Computed values

Task: estimate the LAK on r2SCAN geometries result for an O atom (bonded to 3 Ga; 3.33 Å from the defect) at interstitial H (charge +1; as a hydroxyl; nearest metals Ga at 2.3 Å, Ga at 2.7 Å, In at 2.7 Å, Ga at 2.8 Å and Ga at 2.9 Å) in amorphous oxide of In and Ga in the atomic ratio 1:2 (remark: such values missed their lab check; a learned potential made the glass; includes a lasting rearrangement of the glass).
Answer: ¹⁷O NMR quadrupolar coupling parameter C_Q 6.30 MHz

Task: estimate the HSE result for an Al_Zr-H_i pair in monoclinic ZrO2 (charge -1, spin 1/2, about C1 symmetry, nucleus: Zr with 7 O at 2.03 to 2.31 Å, 3.92 Å from the atom with the most spin) (remark: not checked against measurements; this charge is never the stable one).
Answer: quadrupole interaction constant eQV_zz/h for zirconium-91 -31.8 MHz and quadrupole asymmetry parameter 0.37

Q: What does LAK on r2SCAN geometries give for an O atom (bonded to 2 Ga and 2 Zn at 1.84 to 2.25 Å) in amorphous mixed oxide of indium, gallium and zinc in the atomic proportions 1:1:4 (quenched structure 6, no defects) (remark: such values missed their lab check; a learned potential made the glass)?
A: The ¹⁷O NMR quadrupolar coupling parameter C_Q is -3.74 MHz.

Task: estimate the r2SCAN+rVV10 result for a Cl atom (bonded to W, and to Mo of the surface; one of 2 alike) of intact adsorbed WCl5 on bare Mo(110) slab (surface concentration Γ = 0.89 nm⁻²) (remark: at best metastable, as a reacted form is lower).
Answer: r(Cl-W) 2.46 Å, Cl–Mo bond length to the surface 2.43 Å and vertical position with respect to the top non-H surface atom prior to adsorption 2.5 Å

Task: estimate the transition-state theory on RPBE with r2SCAN+rVV10's prefactor result for a single Cu adatom at a close-packed step of Pt(100) (remark: the same calculation in r2SCAN+rVV10 missed its lab check on barriers).
Answer: rate constant k(25 °C) per path for terrace hops 21 s⁻¹, rate constant k(100 °C) per path for terrace hops 3800 s⁻¹, rate constant k(250 °C) per path for terrace hops 1.5e+06 s⁻¹ and rate constant k(400 °C) per path for terrace hops 4e+07 s⁻¹

Q: What does optB88-vdW//rev-vdW-DF2 give for the surface reaction SiH3Cl(ads) → SiH2Cl(ads) + H(ads) on Ni/Si-terminated NiSi(111) initially covered with CO at 8.6 per nm² (surface cell area 1.16 nm²) (remark: not checked against measurements; the surface itself rearranges; the layer rearranges into a higher form than its reference, and a lower one may exist)?
A: The surface reaction energy ΔE, each adsorbate in its own cell is -0.22 eV.

Task: estimate the r²SCAN result for an O atom (neighbours Ga at 1.86 Å (which has 4 O), Ga at 1.96 Å (5 O), Ga at 1.98 Å (4 O); 5.26 Å from the defect) at an O vacancy (charge +1; the missing O was bonded to 3 Ga; nearest metals Ga at 2.1 Å, Ga at 2.5 Å, Ga at 2.6 Å, Zn at 2.7 Å and Ga at 3.5 Å) in amorphous mixed oxide of indium, gallium and zinc in the atomic proportions 1:3:2 (remark: not checked against measurements; a learned potential made the glass; this form is never the stable one in HSE06).
Answer: ¹⁷O a_iso -85.0 MHz, principal value of A(¹⁷O) with the smallest magnitude -66.0 MHz, intermediate-magnitude principal value of the ¹⁷O hyperfine tensor -66.0 MHz and largest-magnitude principal value of the ¹⁷O hyperfine tensor -123 MHz

Q: What does HSE give for a C_O-Li_i pair in monoclinic HfO2 (charge 0, spin 1/2, on the O site with 4 Hf at a mean 2.20 Å, about C1 symmetry, nucleus: Hf with 6 O at 2.03 to 2.25 Å and 1 C at 2.31 Å, 2.31 Å from the atom with the most spin)?
A: The site spin magnetisation (Voronoi-cell integration) is 0.096 electrons, the s-orbital spin population in the atom's PAW sphere is 0.003 electrons, the PAW-sphere p spin population of the atom is 0.010 electrons and the d-orbital spin population in the atom's PAW sphere is 0.074 electrons.

Task: estimate the HSE06 on r2SCAN geometries result for an O atom (bonded to 2 In and 2 Zn; 3.68 Å from the defect) at an O vacancy holding one H (charge -1; as H on metal; the missing O was bonded to 2 In and 2 Zn; nearest metals Zn at 1.7 Å, In at 1.8 Å, Zn at 2.0 Å, In at 2.4 Å and In at 3.5 Å) in amorphous mixed oxide of indium, gallium and zinc in the atomic proportions 2:1:3 (remark: such values missed their lab check; a learned potential made the glass; it may ionize in a larger cell; metals trap two of the electrons, and in HSE06 such forms are almost never as stable as charge +1).
Answer: ¹⁷O NMR quadrupolar coupling parameter C_Q -2.26 MHz

Task: estimate the RPBE//r2SCAN+rVV10 result for the etch step (*N)2SiF2 + Cl(g) → (*N)SiClF2 + *N• (Cl• breaking the Si-N back bond, from the Si side; once the site has reacted with 1 HF; the site also has a dative bond to *NH2) on (0001)-oriented β-Si3N4 with a mixed surface termination of F (6.0 per nm²) and NH (6.0 per nm²) (1.50 nm² surface cell) (remark: r2SCAN+rVV10 missed its lab check on barriers; any barrier to the etchant's arrival is left out; other bonds change too; semilocal DFT tends to lower or remove radicals' barriers; the saddle covers only a later part of the step; the saddle covers only part of the step; the saddle may be that of another motion).
Answer: reverse barrier 0.85 eV

Task: estimate the transition-state theory with Eckart tunneling on PBE0-D3(BJ)//ωB97X-D3(BJ) result for the gas-phase oxygen transfer Ir(EtCp)(CO) + N2O → IrO(EtCp)(CO) + N2 (remark: the same calculation in ωB97M-V missed its lab check on rates; needs a change of spin, so may be far slower; another path, which needs no crossing of spins, may set the rate; overstated, as the saddle lies below the reactants; strong spin-orbit coupling is left out; a far lower saddle may exist).
Answer: log₁₀ k∞ at 100 °C (singlet PES, k∞ in cm³ molec⁻¹ s⁻¹) -13.3, log₁₀ k∞ at 200 °C (singlet PES, k∞ in cm³ molec⁻¹ s⁻¹) -13.7, log₁₀ k∞ at 300 °C (singlet PES, k∞ in cm³ molec⁻¹ s⁻¹) -13.9 and log₁₀ k∞ at 400 °C (singlet PES, k∞ in cm³ molec⁻¹ s⁻¹) -14.0

Task: estimate the r²SCAN result for crystalline silicon (Fd-3m) with 3.9×10²⁰ cm⁻³ of beryllium impurities occupying 0.781% of the lattice sites (without spin-orbit coupling, periodic arrangement of neutral dopant atoms, undoped bulk r2SCAN cell dimensions) (remark: not checked against measurements).
Answer: Fermi level position below the valence band maximum of the undoped host at the same hole concentration with a jellium background 0.256 eV

Task: estimate the DD-PBE0 on HSE06 geometries result for Zn on Ga's site next to Zr on Ga's site in β-Ga2O3 (C2/m) (charge +1, spin 1/2, on the Ga site with 4 O at a mean 1.84 Å and the Ga site with 6 O at a mean 2.00 Å, about C1 symmetry, nucleus: Ga with 6 O at 1.92 to 2.06 Å, 2.02 Å from the atom with the most spin) (remark: the sign means little, as η is near 1).
Answer: ⁶⁹Ga quadrupolar coupling constant CQ -10.5 MHz

Q: What does r2SCAN+rVV10 give for an epitaxial Al film lattice-matched in plane to bare cubic TaN(100) (remark: this method missed its lab check on wetting; depends on the slab's thickness, as the crystal is unstable; includes a change of the substrate itself; a soft, vacancy-free slab, unlike the real crystal)?
A: The incremental formation energy per atom of layer 1 vs. unstrained bulk metal (negative values indicate wetting) is -0.06 eV, the energy cost per atom of growing monolayer 2 from strain-free bulk metal is 0.11 eV and the areal energy cost of depositing the first monolayer from the bulk metal (negative if favorable) is -0.10 J m-2.

Task: estimate the optB88-vdW//rev-vdW-DF2 result for Al/Ru-terminated RuAl(110) with adsorbed O2 (remark: the same calculation in rev-vdW-DF2 missed its lab check on binding energies; some starts fell apart, so it may be short-lived).
Answer: harmonic-oscillator adsorption free energy at 10 Pa, 200 °C -1.08 eV, harmonic-oscillator adsorption free energy at 10 Pa, 300 °C -0.84 eV and harmonic-oscillator adsorption free energy at 10 Pa, 400 °C -0.59 eV

Q: What does rev-vdW-DF2 give for an ordered monolayer of the thiol C11H22S (R-SH → RS* + ½ H2, R = undec-10-enyl) on bare Ag(111) (5.56 molecules per nm², 2 per cell) (remark: not checked against measurements; without the metal adatoms that real thiolates bind)?
A: The monolayer formation energy per molecule from the uncoated substrate and the vapor (negative values favorable) is -1.42 eV and the reaction energy per unit area relative to the uncoated surface and gas-phase molecules (negative = favorable) is -7.9 eV/nm².